Compound & Space group & Method & Lowest optical phonon at the zone centre (negative if imaginary) [cm⁻¹] \\
\hline
hexagonal close-packed lead & - & PET-OMat-S (machine-learned potential) & 31.01 \\
NaAuSe & P63/mmc & r²SCAN & 27.94 \\